## one added water molecule (whole or as two hydroxyls) in amorphous In-Zn oxide (In:Zn = 5:1), at a site beside a void where it rests at charge 0 as two hydroxyls, with O bonded to Zn at 2.01 Å, Zn at 2.06 Å, In at 2.16 Å, and O bonded to In at 2.25 Å, In at 2.27 Å, In at 2.28 Å
r2SCAN results
remark: a learned potential made the glass; not checked against measurements, and a related check on crystals missed; one site in one model; includes a lasting rearrangement of the glass
energy of the dissociated state (two OH groups) relative to the molecular state: -0.53 eV

## one added water molecule (whole or as two hydroxyls) in amorphous InGaZnO4 (cooled at 270 K/ps), at a site beside a void where it rests at charge 0 as two hydroxyls, with O bonded to Ga at 1.85 Å, In at 2.09 Å, and O bonded to Zn at 1.96 Å, Zn at 2.01 Å, Zn at 2.15 Å
DD-PBE0 results
remark: a learned potential made the glass; not checked against measurements, and a related check on crystals missed; one site in one model
energy of the dissociated state (two OH groups) relative to the molecular state: -1.36 eV

## one added water molecule (whole or as two hydroxyls) in amorphous In-Zn oxide (In:Zn = 1:1), at a site beside a void where it rests at charge 0 as two hydroxyls, with O bonded to Zn at 1.99 Å, Zn at 2.12 Å, Zn at 2.47 Å, and O bonded to Zn at 2.02 Å, In at 2.22 Å, Zn at 2.36 Å
HISS results
remark: a learned potential made the glass; not checked against measurements, and a related check on crystals missed; one site in one model
energy of the dissociated state (two OH groups) relative to the molecular state: -1.03 eV

## one added water molecule (whole or as two hydroxyls) in amorphous Ga-Zn oxide (Ga:Zn = 1:5), at a site beside a void where it rests at charge 0 as two hydroxyls, with O bonded to Ga at 1.89 Å, Zn at 1.98 Å, and O bonded to Zn at 1.95 Å, Zn at 2.02 Å, Zn at 2.11 Å
HSE06 (relaxed in HSE06) results
remark: a learned potential made the glass; not checked against measurements, and a related check on crystals missed; one site in one model
energy of the dissociated state (two OH groups) relative to the molecular state: -1.44 eV

## one added water molecule (whole or as two hydroxyls) in amorphous In-Ga oxide (In:Ga = 2:1), at a site beside a void where it rests at charge 0 as a whole molecule, with O bonded to In at 2.39 Å
DD-PBE0 results
remark: a learned potential made the glass; not checked against measurements, and a related check on crystals missed; one site in one model
energy of the dissociated state (two OH groups) relative to the molecular state: 0.02 eV

## one added water molecule (whole or as two hydroxyls) in amorphous In-Ga oxide (In:Ga = 1:2), at a site beside a void where it rests at charge 0 as two hydroxyls, with O bonded to Ga at 1.97 Å, In at 2.20 Å, In at 2.64 Å, and O bonded to Ga at 1.90 Å, Ga at 1.97 Å
HSE06 (relaxed in HSE06) results
remark: a learned potential made the glass; not checked against measurements, and a related check on crystals missed; one site in one model
energy of the dissociated state (two OH groups) relative to the molecular state: -1.24 eV

## one added water molecule (whole or as two hydroxyls) in amorphous In-Zn oxide (In:Zn = 2:1), at a site beside a void where it rests at charge 0 as two hydroxyls, with O bonded to Zn at 2.00 Å, In at 2.17 Å, In at 2.56 Å, and O bonded to Zn at 1.93 Å, Zn at 1.98 Å, In at 2.55 Å
DD-PBE0 results
remark: a learned potential made the glass; not checked against measurements, and a related check on crystals missed; one site in one model
energy of the dissociated state (two OH groups) relative to the molecular state: -0.64 eV

## single water molecule incorporated molecularly or as two hydroxyl groups in amorphous indium gallium zinc oxide (In:Ga:Zn = 4:1:1), at a site beside a void where it rests at charge 0 as two hydroxyls, with O bonded to In at 2.06 Å, In at 2.18 Å, and O bonded to Zn at 1.98 Å, In at 2.10 Å
DD-PBE0 results
remark: a learned potential made the glass; not checked against measurements, and a related check on crystals missed; one site in one model; includes a lasting rearrangement of the glass
energy of the dissociated state (two OH groups) relative to the molecular state: -1.25 eV

## single water molecule incorporated molecularly or as two hydroxyl groups in amorphous indium gallium zinc oxide (In:Ga:Zn = 5:1:6), mean over sites beside voids
r2SCAN results
remark: a learned potential made the glass; not checked against measurements, and a related check on crystals missed
energy of the dissociated state (two OH groups) relative to the molecular state: -0.47 eV

## single water molecule incorporated molecularly or as two hydroxyl groups in amorphous indium gallium zinc oxide (In:Ga:Zn = 3:1:1), mean over sites beside voids
HISS results
remark: a learned potential made the glass; not checked against measurements, and a related check on crystals missed
energy of the dissociated state (two OH groups) relative to the molecular state: -0.61 eV

## one added water molecule (whole or as two hydroxyls) in amorphous In-Ga-Zn oxide (In:Ga:Zn = 2:1:2), at a site beside a void where it rests at charge 0 as a whole molecule, with O bonded to Zn at 2.07 Å
HSE06 results
remark: a learned potential made the glass; not checked against measurements, and a related check on crystals missed; one site in one model
energy of the dissociated state (two OH groups) relative to the molecular state: -0.02 eV

## one added water molecule (whole or as two hydroxyls) in amorphous Ga-Zn oxide (Ga:Zn = 5:1), at a site beside a void where it rests at charge 0 as two hydroxyls, with O bonded to Ga at 1.97 Å, Ga at 2.08 Å, Ga at 2.11 Å, and O bonded to Ga at 1.86 Å, Ga at 2.15 Å
r2SCAN results
remark: a learned potential made the glass; not checked against measurements, and a related check on crystals missed; one site in one model
energy of the dissociated state (two OH groups) relative to the molecular state: -0.17 eV

## amorphous Ga₂O₃ with one added water molecule (intact or forming two hydroxyl groups), at a site beside a void where it rests at charge 0 as two hydroxyls, with O bonded to Ga at 1.93 Å, Ga at 2.07 Å, Ga at 2.23 Å, and O bonded to Ga at 1.98 Å, Ga at 2.05 Å
r2SCAN results
remark: a learned potential made the glass; not checked against measurements, and a related check on crystals missed; one site in one model
energy of the dissociated state (two OH groups) relative to the molecular state: -0.29 eV

## single water molecule incorporated molecularly or as two hydroxyl groups in amorphous indium gallium zinc oxide (In:Ga:Zn = 1:3:2), at a site beside a void where it rests at charge 0 as two hydroxyls, with O bonded to Ga at 1.91 Å, Zn at 2.05 Å, and O bonded to Zn at 2.03 Å, Zn at 2.06 Å, In at 2.17 Å
r2SCAN results
remark: a learned potential made the glass; not checked against measurements, and a related check on crystals missed; one site in one model; includes a lasting rearrangement of the glass
energy of the dissociated state (two OH groups) relative to the molecular state: -1.33 eV

## one added water molecule (whole or as two hydroxyls) in amorphous In-Ga-Zn oxide (In:Ga:Zn = 2:3:1), at a site beside a void where it rests at charge 0 as two hydroxyls, with O bonded to Ga at 2.08 Å, In at 2.20 Å, In at 2.36 Å, and O bonded to In at 2.11 Å, In at 2.22 Å
r2SCAN results
remark: a learned potential made the glass; not checked against measurements, and a related check on crystals missed; one site in one model
energy of the dissociated state (two OH groups) relative to the molecular state: -0.54 eV

## single water molecule incorporated molecularly or as two hydroxyl groups in amorphous indium gallium zinc oxide (In:Ga:Zn = 2:1:1), at a site beside a void where it rests at charge 0 as two hydroxyls, with O bonded to In at 2.15 Å, In at 2.18 Å, In at 2.45 Å, and O bonded to Zn at 1.95 Å, In at 2.11 Å
DD-PBE0 results
remark: a learned potential made the glass; not checked against measurements, and a related check on crystals missed; one site in one model
energy of the dissociated state (two OH groups) relative to the molecular state: -0.33 eV

## one added water molecule (whole or as two hydroxyls) in amorphous In-Ga oxide (In:Ga = 1:1), at a site beside a void where it rests at charge 0 as two hydroxyls, with O bonded to In at 2.15 Å, Ga at 2.19 Å, In at 2.34 Å, and O bonded to In at 2.21 Å, In at 2.29 Å
HISS results
remark: a learned potential made the glass; not checked against measurements, and a related check on crystals missed; one site in one model
energy of the dissociated state (two OH groups) relative to the molecular state: -0.47 eV

## one added water molecule (whole or as two hydroxyls) in amorphous Ga-Zn oxide (Ga:Zn = 2:1), at a site beside a void where it rests at charge 0 as two hydroxyls, with O bonded to Zn at 1.98 Å, Zn at 2.31 Å, and O bonded to Ga at 1.91 Å, Zn at 1.98 Å
HSE06 (relaxed in HSE06) results
remark: a learned potential made the glass; not checked against measurements, and a related check on crystals missed; one site in one model; includes a lasting rearrangement of the glass
energy of the dissociated state (two OH groups) relative to the molecular state: 0.02 eV

## one added water molecule (whole or as two hydroxyls) in amorphous In-Ga-Zn oxide (In:Ga:Zn = 1:4:1), at a site beside a void where it rests at charge 0 as two hydroxyls, with O bonded to Ga at 1.84 Å, Zn at 2.09 Å, and O bonded to In at 2.21 Å, In at 2.26 Å, In at 2.44 Å
DD-PBE0 results
remark: a learned potential made the glass; not checked against measurements, and a related check on crystals missed; one site in one model
energy of the dissociated state (two OH groups) relative to the molecular state: -0.96 eV

## single water molecule incorporated molecularly or as two hydroxyl groups in amorphous indium gallium zinc oxide (In:Ga:Zn = 1:3:6), at a site beside a void where it rests at charge 0 as two hydroxyls, with O bonded to Zn at 1.96 Å, Zn at 2.01 Å, Zn at 2.08 Å, and O bonded to Zn at 1.96 Å, Zn at 1.97 Å
r2SCAN results
remark: a learned potential made the glass; not checked against measurements, and a related check on crystals missed; one site in one model
energy of the dissociated state (two OH groups) relative to the molecular state: -0.56 eV

## one added water molecule (whole or as two hydroxyls) in amorphous In-Ga-Zn oxide (In:Ga:Zn = 3:2:1), at a site beside a void where it rests at charge 0 as two hydroxyls, with O bonded to Zn at 2.08 Å, In at 2.13 Å, In at 2.25 Å, and O bonded to In at 2.13 Å, In at 2.46 Å
r2SCAN results
remark: a learned potential made the glass; not checked against measurements, and a related check on crystals missed; one site in one model
energy of the dissociated state (two OH groups) relative to the molecular state: -0.01 eV

## one added water molecule (whole or as two hydroxyls) in amorphous Ga-Zn oxide (Ga:Zn = 1:2), at a site beside a void where it rests at charge 0 as two hydroxyls, with O bonded to Ga at 1.90 Å, Zn at 2.02 Å, Zn at 2.43 Å, and O bonded to Zn at 1.96 Å, Zn at 1.97 Å
HSE06 results
remark: a learned potential made the glass; not checked against measurements, and a related check on crystals missed; one site in one model
energy of the dissociated state (two OH groups) relative to the molecular state: -0.35 eV

## one added water molecule (whole or as two hydroxyls) in amorphous In-Ga-Zn oxide (In:Ga:Zn = 10:1:1), at a site beside a void where it rests at charge 0 as two hydroxyls, with O bonded to In at 2.15 Å, In at 2.17 Å, and O bonded to In at 2.22 Å, In at 2.23 Å, In at 2.25 Å
HSE06 results
remark: a learned potential made the glass; not checked against measurements, and a related check on crystals missed; one site in one model
energy of the dissociated state (two OH groups) relative to the molecular state: -1.26 eV

## one added water molecule (whole or as two hydroxyls) in amorphous In-Zn oxide (In:Zn = 1:2), at a site beside a void where it rests at charge 0 as two hydroxyls, with O bonded to Zn at 1.99 Å, Zn at 2.14 Å, In at 2.27 Å, and O bonded to Zn at 2.09 Å, In at 2.17 Å
HSE06 (relaxed in HSE06) results
remark: a learned potential made the glass; not checked against measurements, and a related check on crystals missed; one site in one model; includes a lasting rearrangement of the glass
energy of the dissociated state (two OH groups) relative to the molecular state: -1.13 eV

## single water molecule incorporated molecularly or as two hydroxyl groups in amorphous indium gallium zinc oxide (In:Ga:Zn = 1:1:4), at a site beside a void where it rests at charge 0 as two hydroxyls, with O bonded to Zn at 2.11 Å, In at 2.26 Å, and O bonded to Zn at 1.97 Å, Zn at 2.08 Å, Zn at 2.18 Å
HSE06 results
remark: a learned potential made the glass; not checked against measurements, and a related check on crystals missed; one site in one model; includes a lasting rearrangement of the glass
energy of the dissociated state (two OH groups) relative to the molecular state: -0.52 eV

## single water molecule incorporated molecularly or as two hydroxyl groups in amorphous indium gallium zinc oxide (In:Ga:Zn = 1:1:2), at a site beside a void where it rests at charge 0 as two hydroxyls, with O bonded to Ga at 1.88 Å, In at 2.18 Å, and O bonded to Zn at 1.99 Å, Ga at 2.06 Å, Zn at 2.09 Å
HISS results
remark: a learned potential made the glass; not checked against measurements, and a related check on crystals missed; one site in one model
energy of the dissociated state (two OH groups) relative to the molecular state: -0.30 eV

## one added water molecule (whole or as two hydroxyls) in amorphous In-Ga oxide (In:Ga = 1:5), at a site beside a void where it rests at charge 0 as two hydroxyls, with O bonded to Ga at 1.89 Å, In at 2.20 Å, Ga at 2.26 Å, and O bonded to Ga at 1.93 Å, Ga at 1.94 Å
DD-PBE0 results
remark: a learned potential made the glass; not checked against measurements, and a related check on crystals missed; one site in one model
energy of the dissociated state (two OH groups) relative to the molecular state: -0.65 eV

## single water molecule incorporated molecularly or as two hydroxyl groups in amorphous indium gallium zinc oxide (In:Ga:Zn = 1:2:1), at a site beside a void where it rests at charge 0 as two hydroxyls, with O bonded to In at 2.12 Å, In at 2.13 Å, and O bonded to Ga at 1.92 Å, Ga at 1.99 Å
r2SCAN results
remark: a learned potential made the glass; not checked against measurements, and a related check on crystals missed; one site in one model; includes a lasting rearrangement of the glass
energy of the dissociated state (two OH groups) relative to the molecular state: -0.47 eV

## single water molecule incorporated molecularly or as two hydroxyl groups in amorphous indium gallium zinc oxide (In:Ga:Zn = 4:2:3), at a site beside a void where it rests at charge 0 as two hydroxyls, with O bonded to In at 2.19 Å, In at 2.19 Å, Ga at 2.29 Å, and O bonded to In at 2.13 Å, In at 2.16 Å
DD-PBE0 results
remark: a learned potential made the glass; not checked against measurements, and a related check on crystals missed; one site in one model
energy of the dissociated state (two OH groups) relative to the molecular state: -0.23 eV

## one added water molecule (whole or as two hydroxyls) in amorphous In-Zn oxide (In:Zn = 1:5), at a site beside a void where it rests at charge 0 as two hydroxyls, with O bonded to Zn at 1.97 Å, Zn at 2.07 Å, Zn at 2.10 Å, and O bonded to Zn at 1.94 Å, Zn at 2.01 Å, In at 2.21 Å
r2SCAN results
remark: a learned potential made the glass; not checked against measurements, and a related check on crystals missed; one site in one model
energy of the dissociated state (two OH groups) relative to the molecular state: -0.95 eV